First-principles data

With ωB97M-V/C-PCM//B3LYP-D4, we obtain for the nucleophilic cleavage by F⁻ of the Si–N bond in the Si(NH2)3-NHSiH3 cluster model of Si3N4 in aqueous media (plus 3 explicit H2O, etchant conc. 1 M, proceeding associatively) (remark: this method missed its lab check) a Gibbs free energy change from the separated reactants to the product complex at 25 °C of 9.5 kJ mol⁻¹.